Calculated properties

Within DFT-r2SCAN, O vacancy close to the Al0.25Ga0.75N(0001)/Al2O3 interface (2.7 Å from the Ga-face Al0.25Ga0.75N (0001) interface (interface 1) into the amorphous Al2O3, bonded to 4 Al) (remark: one site in one model; one charge is only metastable; not converged with the cell's size; a lower structure may be missing; the same calculation in HSE06 missed its lab check) is found to have a +2/+1 trap level above the Al0.25Ga0.75N valence band edge of 3.61 eV.

an N dangling bond (backed by two Si and one Al) near the interface of Si3N4 on the polar faces of Al0.25Ga0.75N (1.1 Å into the amorphous Si3N4 from interface 1, the metal face, (0001), of Al0.25Ga0.75N against Si3N4) was studied in DFT-HSE06 (remark: one site in one model; the carrier is trapped on other atoms nearby; this method missed its lab check), where its 0/-1 trap level above the Al0.25Ga0.75N valence band edge equals 1.23 eV, its (0/-1) charge transition level below the CBM of Al0.25Ga0.75N equals 2.49 eV, its thermodynamic transition level ε(0/-1) relative to the valence band maximum of amorphous Si3N4 equals 0.54 eV and its Ec − E(0/-1), amorphous Si3N4 equals 3.90 eV.